compound & symmetry & case & functional & theoretical band gap [eV] \\
\hline
IrMn7 & Fm-3m & -1% uniaxial strain along [001] & GGA-PBEsol & 0.00 \\